First-principles data

Q: What does rev-vdW-DF2 give for a sheet of alpha-SnSe (1-layer)?
A: The mean distance to the nearest neighbour is 2.719 Å, the height between the outermost atoms is 2.814 Å, the lattice constant a is 4.275 Å and the lattice constant b is 4.339 Å.

Task: estimate the DFT-PBEsol result for the (010) surface of NbW2Mo2 in Fmm2 (9.0 Å film).
Answer: surface energy 3.20 J/m2

Q: What does PBE+D3(BJ) give for the (110) surface of CdSnS2 in P4/mmm (5.6 Å film)?
A: The surface energy is 0.43 J/m2.

Task: estimate the r²SCAN+rVV10 result for a neutral Si self-interstitial (Si_i) in Zn2SiO4-II (28-site supercell).
Answer: computed widest gap near the Fermi level 1.738 eV and computed gap between filled and empty levels 1.738 eV
Experimentally, undoped Zn2SiO4 (willemite, R-3) has a band gap of 5.4 eV.

Task: estimate the DFT-PBE result for the (11-20) surface of PbSnSeTe in R3m (4.4 Å film) (remark: doubtful: it includes the strain energy of another functional's geometry).
Answer: surface energy 0.16 J/m2

Q: What does DFT-PBE give for a (111) film of Fe3Pt (~9 Å thick)?
A: The work function is 4.81 eV.

Q: What does DFT (LDA) give for Sc3Al2InN6 in C2/m?
A: The mean distance from In to its 6 nearest neighbours is 2.236 Å and the mean distance from Al to its 6 nearest neighbours is 2.108 Å.

Q: What does MACE-MPA-0 (machine-learned potential) give for Ag incorporated on the Pt sublattice (Ag_Pt) in Ir3Pt in Cmmm (1 out of 8)?
A: The substitution energy is 1.18 eV.

Q: What does DFT-r2SCAN give for HfMoN2(11-20) in P-6m2 (6.0 Å thick layer)?
A: The work function is 3.98 eV.

Q: What does DFT-PBEsol give for WZ GaAs(10-10) (10.4 Å thick layer)?
A: The mean distance to the nearest neighbour is 2.431 Å, the distance between the film's outermost nuclei is 8.647 Å and the shortest distance between two atoms is 2.377 Å.

Q: What does DFT-PBEsol give for the (110) surface of LuAuSn in F-43m (11.6 Å film)?
A: The computed band gap is 0.00 eV.

Q: What does DFT (LDA) give for the (100) surface of AlSb in Cmcm (10.9 Å film) (remark: doubtful: it includes the strain energy of another functional's geometry)?
A: The surface energy is 0.58 J/m2.

Q: What does PBE+D3(BJ) give for ordered WS1.5Te0.5 in P-3m1?
A: The lattice constant a is 3.234 Å and the lattice constant c is 25.15 Å.

Q: What does MS2 give for a neutral N vacancy (V_N) in chalcopyrite MgSiN2 (supercell size: 32 atoms, reference: pure elements) (remark: doubtful: it includes the strain energy of another functional's geometry)?
A: The formation energy is 5.46 eV.

Q: What does MACE-MPA-0 (machine-learned potential) give for TiWO5 in Pmn21?
A: The shear modulus (Hill average) is 59.46 GPa and the Young's modulus (Hill average) is 157.1 GPa.

Q: What does DFT-r2SCAN give for Br incorporated on the Te sublattice (Br_Te) in PtTe2 in P-3m1 (1 out of 18)?
A: The lattice constant a is 4.035 Å, the lattice constant c is 5.559 Å, the mean distance from the doped site to its 3 nearest neighbours is 2.864 Å and the change in volume per atom is 0.306 %.